DFT results

Q: What does RPBE give for an atomically thin sheet of PtHfS4 (under an in-plane biaxial strain of +0.5%)?
A: The E_strain is 0.381 meV per atom and the average in-plane stress (tensile positive) is 0.395 N/m.